Calculations on MnSc2Se4 in C2/m with r²SCAN yield a formation energy of -1.66 eV/atom.
Calculations on BaBiNbO6Sr in P222, orthorhombic with r²SCAN yield an electron mass (along c) of 0.79 m_e, an electron mass (along b) of 1.2 m_e and an electron mass (along a) of 1.7 m_e.
Calculations on O3SrZn2 in Immm, orthorhombic with r²SCAN yield a distance to the next valence band of 0.64 eV.
With r²SCAN, we obtain for CrB-type AlHf a shear modulus of 81.4 GPa, a Young's modulus of 201 GPa, a Poisson ratio of 0.23, a density of 9.09 g/cm³, a hydrostatic bulk modulus of 124 GPa and a universal anisotropy index of 0.58. Measurements on AlHf (Cmcm) find a density of 9.042 g/cm³ (X-ray).
With r²SCAN, we obtain for PtRh2Ru2 in P-3m1, trigonal an interband ε2 (3 eV) of 23 and an interband ε2 (5 eV) of 5.3.
With r²SCAN, we obtain for N2P3Th4 in C2/m, monoclinic a states at the Fermi level of 0.30 per eV per atom.
With r²SCAN+rVV10, we obtain for CeCu3Rb2Te5 in C2/m, monoclinic a volume of 29.9 Å³/atom.
With r²SCAN, we obtain for Sn-119 Mossbauer data on tetratin triphosphide in R-3m, rhombohedral a mean isomer shift against CaSnO3 or SnO2 of 2.74 mm/s.
Calculations on As2GeRb2 in Ibam, orthorhombic with HSE06 yield a calculated least direct gap of 1.91 eV and a calculated band gap with spin-orbit coupling of 1.62 eV.
With r²SCAN, we obtain for Au8Ca3Sb in R3m, rhombohedral a volume of 21.1 Å³/atom.
With r²SCAN, we obtain for YNi9In2 in P4/mbm a states at the Fermi level of 0.76 per eV per atom.
With r²SCAN, we obtain for MgPdSn in Pnma, orthorhombic a quadrupole coupling size (Pd) of 36.0 MHz, a highest NQR line (Pd) of 10.3 MHz, a field gradient Vzz (Sn) of 13.2 ×10²¹ V/m² and a field gradient's asymmetry (Sn) of 0.28.